Simulation summary

1. intermediate of the gas-phase ligand exchange Mo(CH2CHCH2)Cp(CO)2 + Al(CH3)3 → Mo(CH3)Cp(CO)2 + Al(CH2CHCH2)(CH3)2, on the singlet surface, new bonds made with the old ones still present: ωB97M-V//ωB97X-D3(BJ) (remark: not checked against measurements) enthalpy at 298 K relative to the separated reactants 58.7 kJ/mol
2. gas-phase ion-pair formation e⁻ + Y(NH2)(NMe2)2 → Y(NMe2)2⁺ + NH2⁻ + e⁻: B2GP-PLYP-D3(BJ)//ωB97X-D3(BJ) (remark: not checked against measurements) thermochemical threshold energy at 0 K 8.64 eV